Calculated properties

formula; space group; method; result
GdOs2; P63/mmc; r²SCAN; "ρλ along the worst axis 14.0 ×10⁻¹⁶ Ω m²; current spin polarisation P 0.0 %"
Ag8Ge; I4/mmm; r²SCAN; ρλ along the worst axis 15.2 ×10⁻¹⁶ Ω m²
Ti2IrTe6; C2/m; r2SCAN+rVV10; ρλ along the worst axis 452 ×10⁻¹⁶ Ω m²
Pd6La2Sb3; P-62m, no. 189; r²SCAN; ρλ along the worst axis 36.0 ×10⁻¹⁶ Ω m²